DFT results

At the ωB97M-V//ωB97X-D3(BJ) level, the reaction RhBr(CO)<sub>3</sub>(g) + e⁻ → RhBr(CO)<sub>2</sub>⁻(g) + CO(g) (remark: not checked against measurements) shows a thermochemical reaction threshold ΔE(0 K) of -0.92 eV.
At the PBEsol on HSE06 geometries level, a C interstitial defect in zinc-blende Si<sub>0.5</sub>Ge<sub>0.5</sub> in F-43m (an ordered alloy, charge +1, spin 1/2, about C2v symmetry, nucleus: Si with 4 Ge at 2.39 to 2.40 Å, 9.17 Å from the atom with the most spin, mean of 4 alike) (remark: sensitive to the k-mesh; the isotropic part lacks core polarization) shows an isotropic part of the ²⁹Si hyperfine tensor of -2.75 MHz and an anisotropic ²⁹Si hyperfine constant b (A∥ = a + 2b) of -0.45 MHz.
At the r2SCAN+rVV10//rev-vdW-DF2 level, AlH<sub>3</sub>_ads → AlH<sub>2</sub>_ads + H_ads on aluminum-terminated Al<sub>3</sub>Ta(110) (remark: this method puts whole depositions too far uphill) shows a ΔE of reaction with adsorbates at infinite separation of 0.76 eV.
According to r2SCAN-D4//ωB97X-D3(BJ), the gas-phase dissociative ionization e⁻ + Si(OMe)2(OtBu) → Si(OMe)2 + OtBu⁺ (rearranged) + 2 e⁻ (remark: not checked against measurements) has a thermochemical reaction threshold ΔE(0 K) of 8.91 eV.
At the r2SCAN+rVV10 level, tetragonal P42/nmc HfO<sub>2</sub> with Si substituting 3.12% of the cations (zero external stress, random alloy modelled by one Hf<sub>31</sub>SiO<sub>64</sub> SQS) (remark: not checked against measurements) shows a smallest of the three pseudocubic lattice parameters of 5.039 Å, a length of the middle pseudocubic axis of 5.039 Å and a longest pseudocubic axis of 5.177 Å.
According to r2SCAN+rVV10//rev-vdW-DF2, AlHI<sub>2</sub> adspecies on the Al termination of CuAl<sub>2</sub>(001) (theta phase) (remark: the same calculation in rev-vdW-DF2 missed its lab check) has an adsorption energy (negative values indicate binding) of -2.17 eV and a formation energy E<sub>f</sub> with respect to solid aluminum and gaseous HI and H<sub>2</sub> of -3.62 eV.
According to r2SCAN+rVV10, a free-standing ZrO<sub>2</sub> slab (parent phase: polar orthorhombic Pca21, orientation: (011), cation layers: 8) (polar c axis, 1 O replaced by NH per 38 Å² cell on each surface, faces labeled by the as-cut polarization) (remark: not checked against measurements; the film left that phase as it relaxed, and what it became depends on the search) has a surface excess energy per unit area, averaged over the top and bottom surfaces and referenced to the crystal and free NH<sub>3</sub> and H<sub>2</sub>O at 0 K of 2.081 J m-2 and an excess energy over the bulk monoclinic (P21/c) polymorph and free NH<sub>3</sub> and H<sub>2</sub>O molecules at 0 K of 648.9 meV per cation.
At the transition-state theory on ωB97M(2)//PBE0-D3(BJ) with Lindemann falloff level, the gas-phase reaction Zr(CH3O)(MeCp)2(CH3) → Zr(cyclo[C(CH2)CHCHCHCH])(MeCp)(CH3) + CH3OH (remark: the same calculation in ωB97M-V missed its lab check on main-group rates; the saddle lies below the separated products) shows a log10 of the rate constant in s⁻¹ at 300 °C in 100 Pa of N<sub>2</sub> of -5.2.
At the r2SCAN+rVV10 level, a short-circuited capacitor of tetragonal P4mm BaTiO<sub>3</sub>(001) with Ru-terminated RuAl(001) electrodes (abrupt interfaces, CsCl-type RuAl strained to match a single-domain, TiO<sub>2</sub>-terminated film of 17 cation planes) (remark: the same calculation in HSE06 missed its lab check; the electrode is strained by up to 5.9%; carriers spilled into the film in r2SCAN+rVV10, so barriers and fields reflect a pinned band edge, not the interface) shows an electron SBH at the interface on the tail side of the polarization vector of 0.60 eV, an electron Schottky barrier height with polarization pointing toward the interface of -0.07 eV, a depth of the valence-band maximum below the electrode Fermi level (P away from the interface) of 1.61 eV and a hole Schottky barrier height with polarization pointing toward the interface of 2.28 eV.
At the r2SCAN+rVV10 level, hydroxylated monoclinic HfO<sub>2</sub>(-111) with 2.3 terminal and 2.3 bridging OH per nm², after adsorption of 6.1 HF per nm² (in-plane supercell area: 1.31 nm2) (remark: a rebuilt layer, which a real surface needn't reach; from a provisional projection) shows a mean ICOHP for F-Hf pairs where the added F binds to 1 Hf of -5.12 eV and a mean F-Hf bond order (ICOBI) for added F bonded to 1 Hf of 0.55.
At the ωB97M-V//ωB97X-D3(BJ) level, WO<sub>2</sub>Cl<sub>2</sub> + SiH<sub>4</sub> → WO(SiH<sub>3</sub>)(OH)Cl<sub>2</sub> (addition, gas phase) (remark: not checked against measurements) shows a ΔH<sub>r</sub>(T = 298 K) of 37.7 kJ/mol, a ΔG<sub>rxn</sub> (100 °C, 1 bar) of 87.1 kJ/mol, a ΔG<sub>rxn</sub> (200 °C, 1 bar) of 100.6 kJ/mol, a ΔG<sub>rxn</sub> (300 °C, 1 bar) of 113.8 kJ/mol and a ΔG<sub>rxn</sub> (400 °C, 1 bar) of 126.8 kJ/mol.
At the LDA level, Y-doped tetragonal (P42/nmc) ZrO<sub>2</sub> with Y on 6.25% of cation sites and compensating vacancies on 1.56% of O sites (film constrained in plane to the (111) net of the polar phase, biaxially strained by +3%, own lowest-energy orientation, alloy modeled by one Zr<sub>30</sub>Y<sub>2</sub>O<sub>63</sub> SQS) (remark: not checked against measurements; the tetragonal cell is distorted, and is tetragonal only on average) shows a smallest of the three pseudocubic lattice parameters of 5.100 Å, a length of the middle pseudocubic axis of 5.106 Å and a longest pseudocubic axis of 5.201 Å.
According to rev-vdW-DF2, Hf in place of one Ru atom in the top plane of the Ru(0001) surface (remark: this method missed its lab check on pure metals) has a substitution energy of Hf for Ru relative to bulk Hf and bulk Ru of -1.63 eV and a ΔE<sub>seg</sub> (this site minus the equivalent site at 4.2 Å depth) of -1.08 eV.
According to transition-state theory on RPBE//r2SCAN+rVV10, the reaction N-H* + AlCl3 → N-AlCl2* + HCl (first ligand exchange) on α-cristobalite SiO<sub>2</sub>(101) slab bearing 4.9 NH<sub>2</sub> groups per square nanometer of surface (1.63 nm² simulation cell) (remark: r2SCAN+rVV10 missed its lab check on barriers; a higher saddle may lie on the way; the products lie above the transition state; the surface is metastable, as it has a lower form) has a log10 k (s⁻¹) for barrier crossing from the adsorbed state, 100 °C of -5.6, a log10 k (s⁻¹) for barrier crossing from the adsorbed state, 200 °C of -1.9, a log10 k (s⁻¹) for barrier crossing from the adsorbed state, 300 °C of 0.5 and a log10 k (s⁻¹) for barrier crossing from the adsorbed state, 400 °C of 2.1.
At the B2GP-PLYP-D3(BJ)//ωB97X-D3(BJ) level, the F-loss channel forming Fe(CO)⁻ in DEA to gaseous FeF(CO) (remark: not checked against measurements; spin-contaminated) shows a thermochemical reaction threshold ΔE(0 K) of 5.03 eV.
According to ωB97M-V//ωB97X-D3(BJ), the reactant complex (RC) of the oxidative addition RhCl(PF3)2(g) + Si2H6(g) → Rh(SiH3)2Cl(PF3)2(g) (spin singlet) (remark: not checked against measurements) has a H(298 K) − ΣH(free reactants, 298 K) of -95.4 kJ/mol.
According to r2SCAN-D4/SMD//B3LYP-D4 with 12 explicit outer waters, the binding of the H<sub>2</sub>PO<sub>4</sub>⁻ anion to [Zn(H<sub>2</sub>O)<sub>6</sub>]²⁺ yielding [Zn(H<sub>2</sub>PO<sub>4</sub>)(H<sub>2</sub>O)<sub>5</sub>]⁺ + H<sub>2</sub>O in water (ligand, in any protonation state: phosphate) (remark: the same calculation in ωB97M-V/SMD missed its lab check; the method's mean absolute error on like measurements is 1.9 log units) has a log10 of the association constant at 25 °C of 0.5.
According to ωB97X-D3(BJ), gaseous MoO(NH2NH)(OH)Cl2 has a dipole moment of 6.58 D.
At the PBEsol on rescaled r2SCAN geometries level, a free-standing 0.64 nm thick (110) film of Al1 Ir1 in Pm-3m (3 atomic layers thick, top surface covered by an ordered oxygen overlayer at 7.9 atoms nm⁻²) shows a Fermi-level DOS normalized per conductor atom of 0.453 states/(eV atom).
According to ωB97M-V//ωB97X-D3(BJ), the gas-phase ion-pair formation e⁻ + CF3COMe → CH3C(O)CF2⁺ + F⁻ + e⁻ (parent molecule: 1,1,1-trifluoroacetone) (remark: not checked against measurements) has a thermochemical reaction threshold ΔE(0 K) of 10.26 eV.
At the rev-vdW-DF2//r2SCAN+rVV10 level, the reaction PhPO3H2 → C6H6O3P* + H* (by C-H scission; PhPO3H2 = phenylphosphonic acid) on pristine Cu(111) (0.88 nm² periodic slab model) (remark: not checked against measurements) shows a reaction energy to the adsorbed products, relative to the separated reactants of 0.03 eV.
At the ωB97M-V//ωB97X-D3(BJ) level, the gas-phase dissociative ionization e⁻ + Mo(NtBu)Me → Mo(NtBu) + CH3⁺ + 2 e⁻ (remark: not checked against measurements; a ground state's spin is unsure) shows a thermochemical reaction threshold ΔE(0 K) of 12.59 eV.
According to r2SCAN+rVV10, one H2O molecule on free-standing pristine monolayer InSe (at the transition state for passing through) (remark: bonds of the sheet break open) has a 7th highest harmonic vibrational frequency of the guest with the sheet fixed of 403 cm⁻¹ and a 8th highest harmonic vibrational frequency of the guest with the sheet fixed of 210 cm⁻¹.
According to r2SCAN + transition-state theory with r2SCAN vibrations, Al3 Zr4 in P6/mmm (at stoichiometry) (remark: this method missed its lab check on diffusion in compounds; leaves out a mechanism that could be faster; a lower path may exist) has an activation energy for net-transport (non-tracer) diffusion of Zr along the c axis at 300 °C of 2.63 eV, a lg D of Zr parallel to c at 100 °C, mass-transport diffusivity rather than tracer diffusivity, D in cm² s⁻¹ of -37.3, a lg D of Zr parallel to c at 300 °C, mass-transport diffusivity rather than tracer diffusivity, D in cm² s⁻¹ of -24.8, a lg D of Zr parallel to c at 400 °C, mass-transport diffusivity rather than tracer diffusivity, D in cm² s⁻¹ of -21.4, a pre-exponential factor of the net-transport (non-tracer) diffusion coefficient of Zr along the c axis of 0.02 cm²/s and an activation volume of the non-tracer, net-transport diffusivity of Zr in the [001] direction of 0.47 atomic volumes.
According to RPBE//rev-vdW-DF2, the reaction Co(iPr-amd)* → Co* + iPr-amd* on Si-terminated CoSi2(111) (iPr-amd: N,N'-diisopropylacetamidinate) (remark: this method puts whole depositions too far uphill) has a ΔE of reaction with adsorbates at infinite separation of 0.81 eV.
At the TASK level, an O vacancy with added N near the interface of amorphous SiO2 on amorphous InGaZnO4 (model 2) (1.2 Å into the amorphous InGaZnO4 from interface 1) (remark: one site in one model; shallow levels aren't counted) shows a q(E<sub>F</sub> = E<sub>VBM</sub>), a-InGaZnO<sub>4</sub> of 3 e and a q at E<sub>F</sub> = E<sub>CBM</sub> of amorphous InGaZnO<sub>4</sub> of -1 e.
According to r2SCAN-D4/SMD//B3LYP-D4 with no outer waters and a literature proton hydration energy, the aqueous equilibrium [MoOCl(OH)3(H2O)]⁻ ⇌ [MoO2Cl(OH)2]²⁻ + H2O + H⁺ (remark: the same calculation in ωB97M-V/SMD missed its lab check; the method's mean absolute error on like measurements is 4.0 log units) has a pKa (25 °C) of 13.9.
According to HSE06-D3(BJ)//r2SCAN+rVV10, the ligand transfer F* + Si(CH3)4 → CH3* + SiF(CH3)3, which hands CH3 to a top Al atom (originally bonded to 2 O and 2 F) on amorphous Al2O3 with 7.2 F per nm² (1.11 nm² cell) (remark: not checked against measurements; one patch of a glass that a learned potential made; the surface is metastable, as it has a lower form) has a binding energy of the reactant on the surface before reaction (negative if bound) of -0.56 eV, a reaction energy before product desorption, relative to the separated reactants of -0.18 eV and a ΔE<sub>rxn</sub> (separated reactants → separated products, lowest-energy surface configuration found) of 0.19 eV.
According to ωB97M-V//ωB97X-D3(BJ), the gas-phase dissociative electron attachment e⁻ + SiCl(NMe2) → Si(NMe2)⁻ + Cl (remark: not checked against measurements; a ground state's spin is unsure) has a thermochemical reaction threshold ΔE(0 K) of 4.56 eV.
According to r2SCAN on HSE06 geometries, an As substitutional on O in zincite (zinc oxide) (charge +1, spin 1, about C1 symmetry, nucleus: As with 4 Zn at 2.35 to 2.47 Å, part of the defect and with the most spin) (remark: the isotropic part lacks core polarization; in a test radical the isotropic part was over 25% off the all-electron value) has an isotropic part of the ⁷⁵As hyperfine interaction of -63.8 MHz and an axial component T of the As-75 hyperfine tensor (A∥ = a<sub>iso</sub> + 2T) of -102 MHz.
At the PBE0-D3(BJ)/SMD//B3LYP-D4 with no outer waters level, the aqueous conversion of [In(H2O)6]³⁺ (octahedral, singlet) to [In(H2O)7]³⁺ (capped trigonal prismatic, singlet) (balanced by liquid water) (remark: not checked against measurements) shows a ΔG⦵ at 25 °C of 21.7 kJ/mol.
According to r2SCAN-D4//ωB97X-D3(BJ), OH⁻ formation from HfF<sub>2</sub>(OH)<sub>2</sub> by gas-phase DEA with loss of neutral HfF<sub>2</sub>(OH) (remark: not checked against measurements) has a thermochemical reaction threshold ΔE(0 K) of 3.99 eV.